Simulation summary

CsYCo$_{2}$Br$_{8}$ (C2/m) was studied in HSE06, where its maximum absolute local magnetic moment on Co (atomic-sphere integration) equals 2.60 Bohr magnetons.